With r²SCAN+rVV10, we obtain for tetragonal CuMg2AlSe4 (I-42m) a ΔE_f of -1.1 eV/atom.
With r2SCAN, we obtain for orthorhombic Mg2HgTe3 (Cmc21) a ΔE_f of -0.8 eV/atom.